Interstitial W in wurtzite GaN (No. 186) (charge +1, spin 1/2, about Cs symmetry, nucleus: N with 3 Ga at 1.96 to 2.00 Å and 1 W at 2.15 Å, 2.15 Å from the atom with the most spin, mean of 2 alike) was studied in PBEsol on HSE06 geometries, where its ¹⁴N isotropic hyperfine coupling constant equals 2.85 MHz, its ¹⁴N anisotropic hyperfine constant b (A∥ = a + 2b) equals 3.41 MHz, its ¹⁴N quadrupole coupling constant e²qQ/h equals -0.80 MHz and its Voronoi spin population of the atom equals 0.072 electrons.
Within DD-PBE0 on HSE06 geometries, Ga on Al's site next to Mg on Al's site in wurtzite AlN (P63mc) (charge 0, spin 1/2, about Cs symmetry, nucleus: N with 3 Al at 1.84 to 1.88 Å and 1 Mg at 1.99 Å, 3.31 Å from the atom with the most spin, mean of 2 alike) is found to have a ¹⁴N isotropic hyperfine coupling constant of 1.62 MHz, a ¹⁴N anisotropic hyperfine constant b (A∥ = a + 2b) of 2.29 MHz and a Voronoi spin population of the atom of 0.042 electrons.